Formula  Space group  Method  Result
MgCd2S3  Cmc21  r²SCAN+rVV10  volume 24.1 Å³/atom
K3Mg2Cl7  I4/mmm  HSE  calculated least direct gap 6.47 eV